DFT results

According to DFT-PBEsol, RuWO4 (Cmmm, No. 65) (biaxially strained by -0.75% in the (100) plane) has a DOS near E_F (about ±0.2 eV) of 0.455 states/eV per atom, a strain energy per atom of 2.583 meV/atom and a half-trace of the in-plane stress tensor (compression negative) of -4.931 GPa. According to PET-OMAD-S+D3(BJ) (machine-learned potential), CaSr3Se4 (Cmmm, No. 65) (biaxially strained by -0.8% in the (001) plane) (remark: without LO-TO splitting) has a highest Γ-point phonon frequency of 207 cm-1. According to DFT (LDA), half-Heusler yttrium platinum bismuthide (+0.8% [001] uniaxial strain) (remark: without LO-TO splitting) has a highest Γ-point phonon frequency of 170 cm-1. According to r²SCAN+rVV10, HfZr2C3 (P-3m1, No. 164) (keeping the Zr2TiC3 lattice) has a DOS near E_F (about ±0.2 eV) of 0.126 states/eV per atom.